DFT results

We ran GGA-PBEsol on Ge2LaMn3 [P63/mmc] and found that its lowest zone-centre optic mode frequency (negative when imaginary) is -131.4 cm⁻¹.
We ran GGA-PBEsol on HfZrAsP [R3m] and found that its lowest zone-centre optic mode frequency (negative when imaginary) is 144.6 cm⁻¹.
We ran SevenNet-0 (machine-learned potential) on CuGaPt2Sr [I-4m2] and found that its lowest zone-centre optic mode frequency (negative when imaginary) is 42.68 cm⁻¹.
When Pb4S5Sn [I4/m] is calculated with PET-OMat-S (machine-learned potential), the lowest zone-centre optic mode frequency (negative when imaginary) is -82.49 cm⁻¹.
When Mg5Zn4 [I4/mmm] is calculated with GGA-PBEsol, the lowest zone-centre optic mode frequency (negative when imaginary) is 58.31 cm⁻¹.
When Cd3S3Te2Zn2 [I-4m2] is calculated with GGA-PBEsol, the lowest zone-centre optic mode frequency (negative when imaginary) is 35.90 cm⁻¹.
When Ag2ScZn [P4mm] is calculated with GGA-PBEsol, the lowest zone-centre optic mode frequency (negative when imaginary) is 117.2 cm⁻¹.
When SSb6Se3Te5 [Cm] is calculated with SevenNet-0+D3(BJ) (machine-learned potential), the lowest zone-centre optic mode frequency (negative when imaginary) is 31.62 cm⁻¹.
We ran MACE-MPA-0 (machine-learned potential) on CuRh4 [I4/m] and found that its lowest zone-centre optic mode frequency (negative when imaginary) is 127.0 cm⁻¹.
When NbO4V [P-421m] is calculated with PET-OMat-S (machine-learned potential), the lowest zone-centre optic mode frequency (negative when imaginary) is 85.91 cm⁻¹.
When Ni8Sb [I4/mmm] is calculated with PET-OMat-S (machine-learned potential), the lowest zone-centre optic mode frequency (negative when imaginary) is 130.1 cm⁻¹.
We ran PET-OMat-S (machine-learned potential) on Al3NbNi2 [P4/mmm] and found that its lowest zone-centre optic mode frequency (negative when imaginary) is 123.7 cm⁻¹.